First-principles data

With r2SCAN, we obtain for Sb on Hf's site in HfSiO4 [I41/amd] (charge +1, atom: Si with 4 O at 1.62 to 1.66 Å, 3.6 Å from the defect) a ground-state partial charge on silicon from Bader analysis of 3.19 e and a Bader charge difference Δq of Si (defective minus pristine crystal) of 0.00 e.
With r2SCAN on r2SCAN+rVV10 geometries, we obtain for a surface Si atom (bonded to H and 2 Si, and to O of the adsorbate; 1.6 Å below the adsorbate-free surface's top heavy atom) beside reacted MoO2Cl2 (split into Cl2MoO (on N) and O (on Si)) on Si(100)-(2×1), with one NH2 and one H on each dimer, and every NH2 on the same side of the row (coverage 0.85 per nm²) (remark: other products may be lower) an initial-state Bader charge of Si (no core hole) of 1.46 e and a Bader charge on core-ionised Si, counting the hole's positive charge of 0.45 e.
Calculations on the P–O complex ($\mathrm{P_{C}}$–$\mathrm{O_{i}}$) in 4H-silicon carbide (4H polytype, charge -1, on the C site with 4 Si at 1.89 Å, atom: Si with 1 O at 1.65 Å, 3 C at 1.91 to 1.92 Å and 1 P at 2.19 Å, 1.6 Å from the defect) with r2SCAN yield a ground-state partial charge on silicon from Bader analysis of 2.80 e and a Bader charge difference Δq of Si (defective minus pristine crystal) of 0.07 e.
With r2SCAN, we obtain for interstitial Si in amorphous Ti$_{42}$Si$_{8}$N$_{50}$ (largest interstitial voids as initial sites, relaxed, arithmetic mean over sites) (remark: a learned potential made the glass) a Bader charge of Si at the transition state of the easiest hop of 0.55 e, a Bader volume of Si at the saddle point of the lowest-barrier hop of 16.7 Å^3, a magnetic moment on Si at the transition state for the lowest-energy-barrier hop of 0.0 Bohr magnetons and a distance between Si and the closest neighboring atom at the saddle point of the lowest-barrier jump of 1.90 angstrom.
Calculations on a surface Si atom (bonded to 2 Co and 2 Si, and to C of the adsorbate; level with the adsorbate-free surface's top heavy atom; one of 2 alike) beside intact adsorbed CF on (111)-oriented CoSi$_{2}$ with a bare surface ending in the atomic planes Si, Co, Si (surface coverage 0.91 nm⁻²) with r2SCAN on r2SCAN+rVV10 geometries (remark: at best metastable, as a reacted form is lower; a bond of the surface opens) yield an initial-state Bader charge of Si (no core hole) of 0.73 e and a Bader charge on core-ionised Si, counting the hole's positive charge of -0.22 e.
With r2SCAN, we obtain for O on N's site next to P on Si's site in beta-Si3N4 [P63/m] (charge -2, on the N site with 3 Si at 1.73 Å) an atoms-in-molecules (AIM) charge of one silicon atom 3.2 Å from the defect's center of 3.08 e, a mean Bader charge on 2 N atoms at 3.2 Å from the defect centre of -2.31 e, an atoms-in-molecules (AIM) charge of one nitrogen atom 3.3 Å from the defect's center of -2.31 e, an atoms-in-molecules (AIM) charge of one silicon atom 3.3 Å from the defect's center of 3.07 e, an atoms-in-molecules (AIM) charge of one nitrogen atom 3.5 Å from the defect's center of -2.31 e and an atoms-in-molecules (AIM) charge of one nitrogen atom 4.1 Å from the defect's center of -2.32 e.
With r2SCAN on r2SCAN+rVV10 geometries, we obtain for a Si atom (bonded to F and 3 C) of intact adsorbed SiMe3F on clean NiAl(110) surface (surface coverage 1.08 nm⁻²) an initial-state Bader charge of Si (no core hole) of 2.89 e.
With r2SCAN, we obtain for the vacancy–O complex ($\mathrm{V_{Ge}}$–$\mathrm{O_{i}}$) in zinc-blende SiGe (atomically ordered alloy, defect with charge q = 0) a mean Bader charge on 2 Si atoms at 1.9 Å from the defect centre of 1.07 e, a mean Bader charge on 2 Si atoms at 2.6 Å from the defect centre of 0.24 e, a mean Bader charge on 4 Ge atoms at 3.6 Å from the defect centre of -0.39 e, a mean Bader charge on 4 Ge atoms at 3.7 Å from the defect centre of -0.26 e, a mean Bader charge on 2 Si atoms at 4.2 Å from the defect centre of 0.36 e and an atoms-in-molecules (AIM) charge of one germanium atom 4.4 Å from the defect's center of -0.36 e.
Calculations on Cu on Zn's site next to Si on Zn's site in wurtzite ZnO [P63mc] (charge +1, atom: Si with 4 O at 1.63 to 1.67 Å, part of the defect) with r2SCAN yield a ground-state partial charge on silicon from Bader analysis of 3.19 e.
Calculations on Si on Ta's site in amorphous Ta36Si14N50 (mean over sites) with r2SCAN (remark: a learned potential made the glass) yield a Bader charge on the Si atom of 2.38 e, an atomic volume of Si from Bader analysis of 5.8 Å^3, a local magnetic moment of Si of 0.0 Bohr magnetons and a nearest-neighbour distance from Si of 1.85 angstrom.
Calculations on a Si atom (in F3Si; bonded to 3 F, and to C of the surface) of reacted SiF4 (split into CH3F3Si (with CH3 from the slab, with no bond to the surface) and F (on Si)) on α-cristobalite SiO$_{2}$(101) with OSiMe3 and OH coverages of 2.4 and 2.4 nm⁻² (surface coverage 0.61 nm⁻²) with r2SCAN on r2SCAN+rVV10 geometries (remark: one of several forms of this termination; other products may be lower) yield an initial-state Bader charge of Si (no core hole) of 3.12 e, a Bader charge on core-ionised Si, counting the hole's positive charge of 3.00 e and an extra electrons in the adsorbate's Bader volumes with the core hole relative to the ground state (overestimate of charge transfer) of 0.73.
Calculations on decohesion at a (111) layer of silicon atoms substituting for rhodium in cubic rhodium (Rh) [Fm-3m] (1 Si per 4 primitive in-plane unit cells (planar density 4.0 × 10¹⁴ cm⁻²), electrically neutral cell, fracture plane between layers 2.19 Å apart, Si inside the crystal before fracture) with r2SCAN yield a Bader charge on Si of 0.68 e, a shortest Si-Rh interatomic distance of 2.647 angstrom and an elongation along the sheet normal of -0.02 angstrom.